First-principles data

Within WC, Sn3N4 in P31c is found to have a calculated width of the largest electronic gap close to E_F of 0.287 eV and a calculated ε(lowest unoccupied) − ε(highest occupied) of 0.287 eV. Experiment gives Sn3N4 (γ, spinel, Fd-3m) a band gap of 1.55 eV.
ScGe2SbSe5 in P3m1 was studied in DFT (LDA) (remark: doubtful: it includes the strain energy of another functional's geometry), where its enthalpy of formation equals -0.59 eV per atom.
Within revPBE, a neutral N vacancy defect in a sheet of HfNI (biaxial strain ε_∥ = -2%, cell size 24 atoms) (remark: doubtful) is found to have a WF of 3.55 eV.
The (11-20) surface of ordered CdSe0.5Te0.5 in R3m (4.5-Å-thick slab) was studied in HSE06@PBE, where its ionization energy equals 6.08 eV.